Calculated properties

When tetrakis(dimethylamido)hafnium adsorbed on a full inhibitor layer of butanoic acid (bound by nPrCOOH + NH2* → C4H7O2* + NH3; 4.3 per nm²) on amorphous Si3N4 with 4.3 NH2 and 4.3 NH per nm² (1.16 nm² cell) is calculated with transition-state theory on optB88-vdW//r²SCAN+rVV10 (remark: not checked against measurements; one patch of a glass that a learned potential made; the slab has a lower form; with estimated vibrations), the log10 of the rate coefficient for molecular desorption in s⁻¹ at 150 °C is 8.2, the log10 of the rate coefficient for molecular desorption in s⁻¹ at 250 °C is 10.3 and the log10 of the rate coefficient for molecular desorption in s⁻¹ at 350 °C is 11.7.

We ran r²SCAN-D4//ωB97X-D3(BJ) on the gas-phase dissociation NbCl4(NHMe) → NbCl3(NHMe) + Cl (remark: not checked against measurements) and found that its ΔE_diss(0 K) is 3.24 eV.

We ran transition-state theory on ωB97M-V//r²SCAN+rVV10 on H2 adsorbed on hydroxylated monoclinic ZrO2(-111), with 4.5 bridging OH per nm², carrying the product of Mo(CO)6 → Mo(CO)5* + CO (in-plane cell area 1.33 nm²) (remark: not checked against measurements) and found that its log10 of the rate coefficient for molecular desorption in s⁻¹ at 150 °C is 12.6, its log10 of the rate coefficient for molecular desorption in s⁻¹ at 250 °C is 12.9 and its log10 of the rate coefficient for molecular desorption in s⁻¹ at 350 °C is 13.1.

We ran rev-vdW-DF2 on the reaction Al(CH3)2ClI* → Al(CH3)2Cl* + I* on Al-terminated Al3Ta(110) (remark: this method puts whole depositions too far uphill) and found that its energy of reaction with all species adsorbed separately is -0.37 eV.

We ran r²SCAN ΔSCF on r²SCAN+rVV10 geometries on an N atom (bonded to 2 C, and to Si of the surface) of intact adsorbed pyridine on dried amorphous SiO2, with strained, exposed Si and 1.4 free OH per nm² (coverage 0.69 per nm²) (remark: not checked against measurements; one small patch, and a learned potential made the glass; the surface is metastable, as it has a lower form) and found that its core-level N 1s binding-energy shift (relative to N bonded to 2 C in gaseous pyridine) is 2.43 eV, its initial-state part of the N 1s shift (relative to N bonded to 2 C in gaseous pyridine) is 3.37 eV and its final-state (screening) part of the N 1s shift (relative to N bonded to 2 C in gaseous pyridine) is -0.94 eV.

When Na on In's site in bixbyite In2O3 (Ia-3) (on the 24d site with 6 O neighbours at a mean 2.19 Å) is calculated with DD-RSH-CAM, the zero-phonon line for hole capture in charge state 0 is 2.25 eV, the lattice relaxation energy for hole capture by the 0 charge state is 1.71 eV, the average phonon energy for hole capture in charge state 0 is 80 meV, the lower limit of the Huang-Rhys parameter for hole capture at q = 0 is 21.3 and the classical barrier for nonradiative hole capture in charge state 0 is 0.04 eV.

When the metal atom (of those within 4 Å) whose 1s level changes most at interstitial H (charge +1) in amorphous InGaZnO4 (a-InGaZnO4) is calculated with HSE06 ΔSCF on r²SCAN geometries (remark: not checked against measurements; a learned potential made the glass; without the cell's charged background, about 0.2 eV higher per unit of positive charge; some sites include a lasting rearrangement of the glass), the Ga 2p XPS binding-energy shift from the element's average in the defect-free film (mean over 25 Ga-occupied sites) is 0.31 eV, the minimum Ga 2p core-level shift (CLS) across 25 Ga sites, referenced to the mean Ga binding energy in the defect-free film is -0.16 eV, the Eb(Ga 2p, highest of 25 Ga sites) − Eb(Ga 2p, defect-free film mean) is 0.69 eV, the ΔEB(Ga 2p) relative to the Ga average in the defect-free film (mean of the 17 sites coordinated to 4 O) is 0.36 eV, the ΔEB(Ga 2p) relative to the Ga average in the defect-free film (mean of the 8 sites coordinated to 5 O) is 0.21 eV and the In 3d XPS binding-energy shift from the element's average in the defect-free film (mean over 11 In-occupied sites) is 0.21 eV.

When Nb2Se3 (P2_1/m) (geometry optimized at the r²SCAN level, axis convention b < a < c) is calculated with r²SCAN + Boltzmann transport with a constant relaxation time (remark: this method missed its lab check on Hall coefficients for a constant mean free path; a component's sign depends on the scattering that is assumed; so anisotropic that a polycrystal's value can lie far from the mean), the ordinary Hall coefficient R0 in the weak-field limit at 295 K, averaged over directions (negative for electron-like carriers) is 5.13 ×10⁻¹⁰ m³/C.

When gaseous InH2(SiMe3) is calculated with PBE0-D3(BJ), the distance from the central In to the ligand H atom is 1.741 Å, the distance from the central In to the ligand Si atom is 2.589 Å, the IAO partial charge of the central In atom is 0.38 e and the central-atom In charge from Bader charge analysis is 0.81 e.

We ran PBE0-D3(BJ)//ωB97X-D3(BJ) on the H-loss channel forming AsF2⁻ in DEA to gaseous AsHF2 (remark: not checked against measurements) and found that its thermodynamic threshold energy at 0 K is 1.67 eV.

We ran harmonic transition-state theory on rev-vdW-DF2 on the reaction Ta(CH3O)(NH)* → Ta(CH3O)N* + H* on N-terminated ε-TaN(10-11) (remark: this method missed its lab check on barriers) and found that its log10 of the forward rate constant in s⁻¹ at 200 °C is 6.6, its log10 of the forward rate constant in s⁻¹ at 300 °C is 7.7, its log10 of the forward rate constant in s⁻¹ at 400 °C is 8.5 and its log10 of the reverse rate constant in s⁻¹ at 300 °C, per site at unit coverages is 0.6.

When V_Si near the HfO2/Si(001) interface (on the Si side, 4.6 Å from interface 1 (HfO2 on the top (001) face of Si), site with 4 Si nearest neighbors) is calculated with HSE06 (remark: one site in one model; the defect moves or rebonds away from this site; not converged with the cell's size; this method missed its lab check), the optical (vertical) transition level ε_opt(-1→0) above the valence band edge of Si is 0.44 eV and the offset ΔQ of the potential energy minima in the configuration coordinate diagram, 0/-1 is 6.0 amu^½ Å.

When C2H2 adsorbed on Ru(10-15) is calculated with rev-vdW-DF2 (remark: this method missed its lab check), the Ead (negative = bound) is -3.33 eV and the formation energy ΔEf with respect to gaseous CH4 and H2 is 1.18 eV.

We ran DD-RSH-CAM on N_O in HfZrO4 (P-1) (ordered alloy, host site 2i (neighbors: 1 × Hf, 2 × Zr, 1 × O, ⟨d⟩ = 2.20 Å)) (remark: this method missed its lab check on levels) and found that its zero-phonon transition energy for electron capture by the q = 0 defect is 3.66 eV, its Franck–Condon shift for electron capture at charge 0 is 1.22 eV, its average phonon energy ⟨ħω⟩ for electron trapping at a defect of charge 0 is 54 meV, its lower bound on the electron–phonon coupling strength (Huang–Rhys S) for electron capture at defect charge 0 is 22.5, its classical barrier for electron capture by multiphonon emission at a center of charge 0 is 1.23 eV and its peak emission energy Eem for electron capture at charge 0 (if radiative) is 2.45 eV.

When the etch reaction InF3(s) + 3 CH4(g) → In(CH3)3(g) + 3 HF(g) of bulk InF3 (R-3c) is calculated with ωB97M-V//r²SCAN+rVV10 (remark: only r2SCAN+rVV10 has a lab check's verdict), the overall ΔE per removed atom is 5.95 eV.

When an In atom (bonded to 5 O at 2.02 to 2.28 Å) in amorphous 10:1:1 indium-gallium-zinc oxide (defect-free quenched configuration #3) is calculated with r²SCAN with semicore states (remark: such values missed their lab check, which had only other elements; a learned potential made the glass), the ¹¹⁵In quadrupole coupling C_Q (eQV_zz/h) is -379 MHz.

When Mo(110)/bcc-Ta(110) (coincidence interface, interfacial solute: P) (1 solute per 0.63 nm², 9:8 surface unit cell match, twist angle 19.5°, Ta strain 1.1% and 1.1%) is calculated with RPBE (remark: not checked against measurements; an idealized interface, with no sites tried inside the Ta; an atom of the conductor has entered the other material), the solute binding energy at the most stable site relative to a substitutional site in bulk Mo, negative if bound is -1.82 eV.

We ran LDA on wurtzite-type ZnO with beryllium substituted on 25% of the cation sites (film orientation (0001), +3% biaxial strain, Zn36Be12O48 simulation cell, one quasi-random structure) (remark: not checked against measurements) and found that its basal-plane static dielectric constant at fixed strain is 9.68 and its εzz (static, z ∥ c) at constant strain is 10.39.

We ran LAK on r²SCAN geometries on an O atom (bonded to 1 In, 1 Ga and 1 Zn; 3.92 Å from the defect) at interstitial H (charge -1; as a hydroxyl; nearest metals In at 2.6 Å, In at 2.7 Å, In at 3.0 Å, In at 3.0 Å and In at 3.1 Å) in amorphous 3:1:2 indium-gallium-zinc oxide (remark: such values missed their lab check; a learned potential made the glass; the structure isn't a minimum in HSE06; it may ionize in a larger cell; metals trap two of the electrons, and in HSE06 such forms are almost never as stable as charge +1; includes a lasting rearrangement of the glass) and found that its electric quadrupole coupling constant C_Q of the O-17 nucleus is 5.53 MHz.

We ran r²SCAN+rVV10 on rev-vdW-DF2 geometries on an ordered monolayer of the phosphonic acid C8H19O3P (R-PO(OH)2 → RPO3* + H2, R = octyl) on pristine Au(111) (surface density 3.92 molecules per nm², 2 in each cell) (remark: not checked against measurements; without the herringbone reconstruction) and found that its energy change per molecule on reaction of the gas with the uncoated surface (negative if energy is released) is 0.57 eV and its Φ_bare is 5.30 eV.

When Sc(MeCp)2 adsorbed on Al/Sc-terminated Al3Sc(111) is calculated with rev-vdW-DF2, the q_ads (Bader) is 0.10 e, the adsorption-induced work function change at a coverage of one adsorbate per 2.03 nm² is -0.57 eV and the highest-frequency harmonic mode of the adsorbate is 3135 1/cm.

We ran LAK on r²SCAN geometries on an O atom (bonded to 3 Ga; 3.68 Å from the defect) at interstitial H (charge +1; as a hydroxyl; nearest metals Ga at 2.4 Å, Ga at 2.5 Å, Ga at 3.0 Å, Ga at 3.3 Å and Ga at 3.4 Å) in amorphous Ga2O3 (remark: such values missed their lab check; a learned potential made the glass) and found that its electric quadrupole coupling constant C_Q of the O-17 nucleus is 5.12 MHz.

When the electron-induced heterolysis Co(CO)(NO)(PF3) → Co(CO)(NO)⁺ + PF3⁻ in the gas phase is calculated with ωB97M-V//ωB97X-D3(BJ) (remark: not checked against measurements; spin-contaminated), the thermodynamic threshold energy at 0 K is 8.70 eV.

We ran r²SCAN on an O atom (bonded to 2 In, 1 Ga and 1 Zn; 3.52 Å from the defect) at an O vacancy holding one H (charge -1; as H on metal; the missing O was bonded to 3 In and 1 Zn; nearest metals Ga at 1.7 Å, In at 1.7 Å, In at 2.5 Å, In at 2.9 Å and Zn at 3.2 Å) in amorphous 4:1:1 indium-gallium-zinc oxide (remark: not checked against measurements; a learned potential made the glass; metals trap two of the electrons, and in HSE06 such forms are almost never as stable as charge +1; without the cell's charged background, about 0.2 eV higher per unit of positive charge; with the core hole its sign may differ) and found that its O 1s binding energy shift in the initial-state approximation, relative to the O mean in the pristine film is -0.08 eV and its initial-state O 1s core-level binding energy shift relative to the same atom in the defect-free structure is 0.18 eV.

When self-trapped holes (a peroxide at charge +2) in amorphous In-Zn oxide (In:Zn = 1:2) (on atoms within a few Å of an O site at the top of the valence band, originally bonded to Zn at 1.91 Å, Zn at 2.00 Å, In at 2.11 Å, Zn at 2.40 Å) is calculated with HISS (remark: a learned potential made the glass; not checked against measurements, and a related check on crystals missed; one site in one model), the trap depth Ec − Et (0/+2) is 1.72 eV and the trap level Et − Ev (0/+2) is 1.17 eV.

When a Ga atom (with a share of the trapped electrons; neighbours O at 1.87, 1.87 and 1.91 Å; nearest metal In at 2.67 Å; 1.76 Å from the defect) at an O vacancy (charge 0; the missing O was bonded to 1 In, 2 Ga and 1 Zn; nearest metals In at 1.4 Å, Ga at 1.8 Å, Zn at 2.5 Å, Ga at 2.5 Å and Ga at 3.5 Å) in amorphous 1:2:1 indium-gallium-zinc oxide is calculated with LAK ΔSCF on r²SCAN geometries (remark: not checked against measurements; a learned potential made the glass), the Ga 2p core-level shift (CLS) from the mean Ga binding energy in the pristine film is -0.45 eV.

We ran RPBE on r²SCAN geometries on gold on the nitrogen site in WN (Pm-3m, #221) (rich limits set by the pure elements or spontaneous vacancies, ignoring other compounds) (remark: not checked against measurements) and found that its E_sol(Au), W-rich, μ_Au = E_bulk(Au) is 4.42 eV and its E_sol(Au), N-rich, μ_Au = E_bulk(Au) is 4.89 eV.

We ran r²SCAN+rVV10 on MeOH adsorbed on 4H-SiC(0001), with one H on each top Si atom (intact molecule, surface coverage 1.02 nm^-2) and found that its adsorbate net charge from Bader analysis is -0.02 e and its ΔE_vac on adsorption is 0.39 eV.

When a C atom (in C6H18N3Ti; bonded to 3 H and N; C-N 1.44 Å) of the adsorbed product of the step Ti(NMe2)4 → Ti(NMe2)3* + NMe2* on pristine Mo(110) (surface concentration Γ = 0.89 nm⁻²) is calculated with r²SCAN ΔSCF on r²SCAN+rVV10 geometries (remark: not checked against measurements; the product may have lower forms), the initial-state part of the C 1s shift (relative to C bonded to 3 H and N in gaseous Ti(NMe2)4, after adding the adsorbate-free surface's work function) is 1.25 eV.

We ran HISS on F_O in amorphous In-Ga-Zn-O (In:Ga:Zn = 2:1:2) (site: O, original coordination: 2 Zn (2.00, 2.10 Å) + 2 In (2.15, 2.18 Å), Fermi level: CBM, reference states: ½F2 and ½O2) (remark: a learned potential made the glass; not checked against measurements; one site in one model) and found that its energy of formation for charge state +1 is -0.82 eV.

We ran TASK on r²SCAN geometries on heavily zirconium-doped β-Ga2O3 (C2/m) with dopants occupying 4.17% of the gallium sites (1.6×10²¹ atoms/cm³) (neutral impurity under periodic boundary conditions, site surrounded by 6 O, site-symmetry group m (Cs), cell held at the undoped r2SCAN lattice, without spin-orbit coupling) (remark: not checked against measurements) and found that its Fermi level relative to the conduction band minimum is 1.239 eV.

When SiGe (F-43m) at 6.25% C occupancy of the Si site (1.5×10²¹ C atoms per cm³) (neutral dopants arranged periodically in an ordered alloy, fixed undoped r2SCAN cell, without spin-orbit interaction) is calculated with HSE06 on r²SCAN geometries (remark: not checked against measurements), the energy of the L-point electron valley measured from the conduction-band edge, without doping is 0.426 eV.